Simulation summary

Formula, System, Method, Remark, Oxygen 1s core-level binding energy minus its mean value in the film without defects [eV]
reduced-density amorphous InGaZnO4 (ρ = 4.75 g cm⁻³), "O atom (of a hydroxyl; neighbours In at 2.18 Å (which has 5 O), In at 2.20 Å (6 O); H at 0.970 Å; 0.97 Å from the defect) at interstitial H (charge +1; as a hydroxyl; nearest metals In at 2.6 Å, In at 2.6 Å, Ga at 2.8 Å, Zn at 3.4 Å and In at 3.5 Å)", LAK ΔSCF on r²SCAN geometries, "a learned potential made the glass; without the cell's charged background, about 0.2 eV higher per unit of positive charge", 1.60